DFT results

We ran BEEF-vdW on rev-vdW-DF2 geometries on an ordered monolayer of the phosphonic acid C6H7O3P (R-PO(OH)2 → RPO3H* + H*, R = phenyl, H* on a surface anion) on bare monoclinic HfO2(-111) (2.29 molecules per nm², 1 per cell) (remark: not checked against measurements; protons moved, so the layer isn't quite the equation's product) and found that its monolayer formation energy per molecule from the uncoated substrate and the vapor (negative values favorable) is -3.14 eV.